Calculated properties

At the r2SCAN+rVV10 level, TiF4/Cu(111), clean surface (coverage 1.14 per nm², intact) shows a d_min(Ti_ads-Cu_surf) of 3.58 Å and a largest change in Ti-F bond length on adsorption of 0.011 Å.